Computed values

Crystal; Symmetry; Case; Method; Remark; Result
ScAl2N3; I-4m2; +2% uniaxial strain along [001], other dimensions held; DD-RSH-CAM; -; calculated minimum direct energy gap 4.252 eV
monoclinic PSI; C2/m; -; rVV10; without LO-TO splitting; highest Γ-point phonon frequency 445 cm-1
trigonal ordered In₀.₂₅Ga₀.₇₅P; P3m1; -; ωB97X; doubtful: the run may have ended in a false, metastable or unconverged electronic or spin state; calculated band-gap energy 5.98 eV
orthorhombic NbCo₅; Cmmm; -; MACE-MPA-0 (machine-learned potential); -; volume per atom 11.9 Å^3/atom
orthorhombic LaTiC; Pmmn; on the lattice of LaScC; r2SCAN; -; "EPC constant λ 0.999; mean free path of electrons at 300 K 1.736 nm"
tetragonal ordered Ta₀.₅Nb₀.₅Co₃; P4/mmm; -; PBEsol; -; "stiffness matrix element C44 187.4 GPa; VRH Poisson's ratio 0.265; polycrystalline P-wave velocity 6.439 km/s; transverse wave speed cT in a polycrystalline solid 3.640 km/s; θD^el 533.2 K"
Ba2Sr2As2O; I4/mmm; -; PBEsol; -; "stiffness matrix element C13 22.99 GPa; stiffness matrix element C33 86.73 GPa; stiffness matrix element C44 22.03 GPa; VRH Poisson's ratio 0.241; polycrystalline P-wave velocity 4.144 km/s; transverse wave speed cT in a polycrystalline solid 2.421 km/s"
Cr2MoRu; R-3m; on the lattice of Cr2MoFe; SCAN+rVV10; -; N(E) within ~0.4 eV of EF 1.254 states/eV per atom
monoclinic K₂LaBiSe₄; P2/m; -; r2SCAN; doubtful; directional harmonic mean hole mass ⟨1/mh*⟩⁻¹ 0.918 m₀
rhombohedral Hf₂S₃; R3̄m; -; r²SCAN+rVV10+SOC; -; volume per atom 20.1 Å^3/atom
tetragonal YNi₂Ga₂C; P4/mmm; -; r2SCAN; -; N(E) within ~0.2 eV of EF 0.400 states/eV per atom
monoclinic Ca₂PbWO₆; C2/m; -; r2SCAN; -; heat of formation -2.51 eV per atom